At the DFT-PBE level, CSi9 (#119) shows a cell length a of 3.709 angstrom and a lattice parameter c of 26.41 angstrom.